Simulation summary

Task: estimate the PET-MAD-S 1.6 (machine-learned potential) result for HgRh₂O₄ in Fd-3m (remark: without LO-TO splitting).
Answer: highest optical phonon frequency at Γ 572 cm⁻¹

Q: What does r²SCAN give for Zr₂CuZn₆ in P6/mmm?
A: The ρ(300 K) is 36.4 μΩ cm.

Task: estimate the OFR2 result for SrRhGa in P4/nmm (-1.5% biaxial strain in the (001) plane).
Answer: atomic volume 23.1 Å³ per atom

Q: What does r2SCAN+rVV10 give for MnPt₅ in Cmmm?
A: The theoretical VBM–CBM gap is 0.00 eV.

Task: estimate the HSE06 result for Al₂BPAs₂ in P3m1.
Answer: theoretical smallest direct gap 1.127 eV

Task: estimate the HSE06 result for Rb2PtSe2 in Immm.
Answer: lowest ω_opt(Γ) (< 0 if imaginary) 50.82 cm⁻¹

Task: estimate the evGW0@PBEsol result for Ca₂PbBr₆ in C2/m (-1.2% biaxial strain in the (001) plane).
Answer: theoretical VBM–CBM gap 5.08 eV

Task: estimate the r²SCAN result for MgZn₅Te₆ in P3m1 (-1.6% biaxial strain in the (10-10) plane).
Answer: strain energy 4.224 meV per atom and ⟨σ∥⟩ (tension positive) -1.456 GPa

Task: estimate the vdW-DF-C09 result for tialite (dialuminium titanium pentaoxide) (+2% uniaxial strain along [001], other dimensions held).
Answer: theoretical smallest direct gap 3.364 eV

Q: What does vdW-DF-C09 give for AlPN₂ in P-4m2 (on the lattice of AlBN2)?
A: The density of states within about 0.2 eV of the Fermi energy is 0.326 states/eV per atom and the ⟨vF⟩ is 6.104 10⁵ m/s.

Q: What does SevenNet-l3i5 (machine-learned potential) give for LaRu₂Ga₂B in P4/mmm?
A: The lowest ω_opt(Γ) (< 0 if imaginary) is 31.65 cm⁻¹.

Q: What does HISS give for YRh₂Sn in I4/mmm (+3% shear strain between [110] and [001])?
A: The theoretical VBM–CBM gap is 0.00 eV.

Task: estimate the PBEsol result for Mg2GaPN4 in Pmn21 (remark: without LO-TO splitting).
Answer: highest optical phonon frequency at Γ 922 cm⁻¹

Task: estimate the PBEsol result for Rb2CuBr3Cl in Amm2 (on the lattice of Rb2AgBr3Cl) (remark: without LO-TO splitting).
Answer: highest optical phonon frequency at Γ 277 cm⁻¹

Q: What does PBEsol give for TiRhAl₂ in P4mm (remark: without LO-TO splitting)?
A: The highest optical phonon frequency at Γ is 340 cm⁻¹.

Q: What does HSE06 give for VCr3B2 in Fmm2 (-0.8% uniaxial strain along [001])?
A: The lowest ω_opt(Γ) (< 0 if imaginary) is -153.7 cm⁻¹.